Computed values

DFT-HSE06 predicts that NbCo4Pt [F-43m] (+1.5% biaxial strain in the (001) plane) has a calculated E_g of 0.00 eV.